| Compound | Symmetry | Theory | Atomic volume [A^3/atom] |
|---|---|---|---|
| SnI2 | P3m1, #156 | rVV10 | 41.3 |